DFT results

At the r2SCAN0 level, Sr7BePt8F48 (R-3) shows a calculated band gap of 5.80 eV.
According to DD-r2SCANH with spin-orbit coupling, ZnBe3Se4 (Cm) has a calculated band gap of 3.79 eV.